Crystal & Space group & Method & Remark & Bulk modulus [GPa] \\
\hline
SrSn3O4 & P-62c & DFT-PBEsol & - & 45 \\
Ta$_2$TiB$_6$ & P6/mmm, No. 191 & DFT-PBEsol & - & 303 \\
Au2Ag3 & Immm & DFT-PBEsol & - & 141 \\
Sc$_3$PtNi$_2$ & P4/mmm, No. 123 & MACE-MPA-0 (machine-learned potential) & - & 115 \\
CaLaPd$_2$As$_2$ & P$\bar{3}$m1, No. 164 & DFT-PBEsol & - & 86 \\
ZrAgInAl & Pmmm, No. 47 & DFT-PBEsol & - & 109 \\
Ta$_2$S$_5$ & C2/c, No. 15 & DFT-PBEsol & - & 46 \\
MnPtBr$_6$ & R$\bar{3}$, No. 148 & DFT-PBEsol & not the ground state & 32 \\
BaSr$_7$Sn$_{16}$ & Pm, No. 6 & PET-OMAD-S (machine-learned potential) & - & 26 \\
In$_3$Ga$_5$Sb$_8$ & I$\bar{4}$m2, No. 119 & DFT-PBEsol & - & 47 \\
Pb$_2$In$_2$STe$_4$ & P$\bar{3}$m1, No. 164 & DFT (LDA) & - & 38 \\
Cd6MgSe3Te4 & R3m & SevenNet-l3i5+D3(BJ) (machine-learned potential) & - & 41 \\